Simulation summary

Within r2SCAN molecular dynamics, one impact of a neutral 4 eV Xe atom on bare Pt(111) (incident at 45° from the normal, on a line that passes 1.08 Å from Pt at the top and 1.87 Å from Pt at the top, slab at 0 K) (remark: not checked against measurements; one trajectory, not a mean) is found to have a final translational energy E$_f$ of scattered Xe of 2.49 eV, an E$_f$/E$_i$ of the scattered Xe of 62.2 %, a final polar angle of the scattered Xe atom relative to the surface normal of 52 degrees and a scattering angle of reflected Xe relative to the incident direction of 83 degrees.